Simulation summary

ScInO3 [R3c], interstitial H
functional: derived from HSE06, and from the study of a defect (r²SCAN, against HSE06's band edges)
H⁺ formation energy at the hydrogen donor level: 2.19 eV

orthorhombic Ba2O5W [Pnma], H interstitial (H_i)
functional: derived from HSE06, and from the study of a defect (r²SCAN, against HSE06's band edges, with one trapped carrier's self-interaction removed), and from the study of a defect (r²SCAN, against HSE06's band edges)
H⁺ formation energy at the hydrogen donor level: 1.48 eV